Simulation summary

* SrCuSeF (space group P4/nmm, no. 129): PBEsol lowest ω_opt(Γ) (< 0 if imaginary) 48.83 cm-1